When a surface Cu atom (bonded to 9 Cu, and to C and Co of the adsorbate; 0.1 Å above the adsorbate-free surface's top heavy atom; one of 2 alike) beside the adsorbed product of the step CCTBA → CO* + C11H10Co2O5* (CCTBA dissociates at its Co-C bond) on pristine copper (111) substrate (coverage 1.14 per nm²) is calculated with r2SCAN ΔSCF on r2SCAN+rVV10 geometries (remark: its lab check passed, but had no case like this; the product may have lower forms), the Cu 2p3/2 core-level binding energy (CLBE, Fermi-level reference, aligned to one measured peak) is 932.83 eV, the XPS chemical shift of Cu 2p3/2 from the substrate component is 0.03 eV, the Cu 2p3/2 XPS shift due to initial-state effects, measured from the substrate's own peak is 0.05 eV and the final-state component of the Cu 2p3/2 CLS (referenced to the substrate line) is -0.02 eV.